{"formula": "CuAu-I ordered In₀.₅Ga₀.₅As", "sg": "#115", "case": "vacancy-hydrogen pair (V_As–Hᵢ), In and Ga in alternate (001) planes (the real alloy is mostly random), charge +2, C2v symmetry", "xc": "HSE06 at r²SCAN's lattice", "remark": "the structure may be metastable in r2SCAN", "⟨d(H–In)⟩ (defect H, 2 neighbors, 64-site cell, 1 k-point) [Å]": 2.020}